Formula	Case	Functional	Result
intermediate in the aqueous cleavage of the Zn-O bond of Zn(OH)(H2O)2-OIn(OH)2(H2O) (a cluster model of an oxide of In, Ga, Zn or Sn, such as IGZO or ITO) by F⁻	3 further explicit waters, etchant at 1 mol/L, a path on which the metal first binds the new group; at this point: with the bond whole and a new group other than water on the metal	B3LYP-D4/C-PCM	internuclear distance of the scissile Zn–O bond to the leaving group 2.001 Å; length of the new Zn-F bond 1.921 Å; bond angle between the newly attached and departing groups 109 °
third transition state in the aqueous cleavage of the Zn-O bond of Zn(OH)(H2O)2-OZn(OH)(H2O)2 (a cluster model of an oxide of In, Ga, Zn or Sn, such as IGZO or ITO) by oxalic acid	3 further explicit waters, etchant at 1 mol/L, a path on which the metal first binds the new group; at this point: Zn-O breaks	B3LYP-D4/C-PCM	internuclear distance of the scissile Zn–O bond to the leaving group 2.749 Å; magnitude of the unstable-mode frequency 98 cm-1
gaseous Zn(OAc)2	-	PBE0-D3(BJ)	distance from the central Zn to the ligand O atom 2.010 Å; IAO atomic charge at the Zn centre 1.47 e; central-atom Zn charge from Bader charge analysis 1.34 e
intermediate in the aqueous cleavage of the Zn-O bond of Zn(OH)(H2O)2-OGa(OH)2(H2O) (a cluster model of an oxide of In, Ga, Zn or Sn, such as IGZO or ITO) by HF with H3O⁺	3 further explicit waters, etchant at 1 mol/L, its parts already together, a path on which the metal first binds the new group; at this point: with the bond whole and a new group other than water on the metal	B3LYP-D4/C-PCM	internuclear distance of the scissile Zn–O bond to the leaving group 2.019 Å; length of the new Zn-F bond 2.020 Å; bond angle between the newly attached and departing groups 96 °